Calculated properties

We ran r²SCAN on Li9Mn4Ti3O16 (space group P1) and found that its density ρ is 4.01 g/cm³, its signed distance to the hull of all other phases (positive above) is 45 meV atom⁻¹, its cohesive energy E_c is 5.22 eV per atom and its density of states at the Fermi level is 0.10 per eV per atom.